Calculated properties

| Formula | System | Method | Remark | Result |
|---|---|---|---|---|
| amorphous Al2O3 surface bearing 7.2 OH groups per nm² | 3-hexyne adsorbed, supercell area 1.11 nm², p_gas = 10 Pa | transition-state theory on rev-vdW-DF2//r2SCAN+rVV10 | not checked against measurements; includes a surface proton's move; one patch of a glass that a learned potential made; the slab has a lower form | base-10 logarithm of the equilibrium fractional coverage of the intact adsorbate at 250 °C, without reactions -6.9 |
| clean W(110) | Mo(CO)6 adsorbed on a full inhibitor layer of butylphosphonic acid (bound by BuPO3H2 → PC4H10O3* + ½ H2; 5.4 per nm²), supercell area 1.48 nm², p_gas = 10 Pa | transition-state theory on r2SCAN+rVV10 | not checked against measurements; with estimated vibrations | base-10 logarithm of the equilibrium fractional coverage of the intact adsorbate at 250 °C, without reactions -8.0 |
| amorphous SiO2 surface bearing 4.1 OH groups per nm² | (cyclopentadienyl)tris(dimethylamido)hafnium adsorbed on a full inhibitor layer of trimethoxy(phenyl)silane (bound by SiPh(OMe)3 + H* → SiC8H11O2* + CH4O; 2.1 per nm²), supercell area 1.45 nm², p_gas = 10 Pa | transition-state theory on HSE06-D3(BJ)//r2SCAN+rVV10 | not checked against measurements; one patch of a glass that a learned potential made; the slab has a lower form; with estimated vibrations | base-10 logarithm of the equilibrium fractional coverage of the intact adsorbate at 250 °C, without reactions -8.4 |
| clean Cu(111) | RuO4 adsorbed on a full inhibitor layer of benzenethiol (bound by PhSH → C6H5S* + ½ H2; 5.4 per nm²), less one molecule per cell,, supercell area 1.48 nm², p_gas = 10 Pa | transition-state theory on r2SCAN+rVV10 | not checked against measurements; it binds more strongly between the inhibitors; the adsorbed precursor is ionized, so this holds only at about one per cell; with estimated vibrations | base-10 logarithm of the equilibrium fractional coverage of the intact adsorbate at 250 °C, without reactions -3.6 |
| clean Mo(110) | MoCl5 adsorbed on a full inhibitor layer of HCOOH (bound by HCOOH → CHO2* + ½ H2; 7.2 per nm²), less one molecule per cell,, supercell area 1.54 nm², p_gas = 10 Pa | transition-state theory on rev-vdW-DF2//r2SCAN+rVV10 | not checked against measurements; with estimated vibrations | base-10 logarithm of the equilibrium fractional coverage of the intact adsorbate at 400 °C, without reactions -0.1 |
| amorphous Si3N4 with 4.3 NH2 and 4.3 NH per nm² | tricarbonyl(cycloheptatriene)molybdenum adsorbed, 1.16 nm² cell, gas at 10 Pa | transition-state theory on HSE06-D3(BJ)//r2SCAN+rVV10 | not checked against measurements; one patch of a glass that a learned potential made; the slab has a lower form | base-10 logarithm of the equilibrium fractional coverage of the intact adsorbate at 250 °C, without reactions -4.8 |
| amorphous HfO2 surface bearing 6.7 OH groups per nm² | HfCl4 adsorbed on a full inhibitor layer of ethanol (bound by EtOH + OH* → C2H5O* + H2O; 5.9 per nm²), supercell area 1.19 nm², p_gas = 10 Pa | transition-state theory on rev-vdW-DF2//r2SCAN+rVV10 | not checked against measurements; one patch of a glass that a learned potential made; with estimated vibrations | base-10 logarithm of the equilibrium fractional coverage of the intact adsorbate at 250 °C, without reactions -8.8 |
| clean TiN(100) | MoCl5 adsorbed on a full inhibitor layer of trichloro(propyl)silane (bound by Si(nPr)Cl3 → SiC3H7Cl2* + Cl*; 1.7 per nm²), supercell area 1.78 nm², p_gas = 10 Pa | transition-state theory on optB88-vdW//r2SCAN+rVV10 | not checked against measurements; with estimated vibrations | base-10 logarithm of the equilibrium fractional coverage of the intact adsorbate at 400 °C, without reactions 0.0 |
| clean Ru(0001) | MoCl5 adsorbed on a full inhibitor layer of bis(dimethylamino)dimethylsilane (bound by SiMe2(NMe2)2 → SiC6H17N2* + ½ H2; 1.9 per nm²), supercell area 1.57 nm², p_gas = 10 Pa | transition-state theory on r2SCAN+rVV10 | not checked against measurements; the adsorbed precursor is ionized, so this holds only at about one per cell; with estimated vibrations | base-10 logarithm of the equilibrium fractional coverage of the intact adsorbate at 400 °C, without reactions 0.0 |
| Cu2O(100) with 5.6 bridging OH per nm² (a model of copper's native oxide) | tetrakis(ethylmethylamido)hafnium adsorbed, 1.43 nm² cell, gas at 10 Pa | transition-state theory on rev-vdW-DF2//r2SCAN+rVV10 | not checked against measurements | base-10 logarithm of the equilibrium fractional coverage of the intact adsorbate at 250 °C, without reactions -7.6 |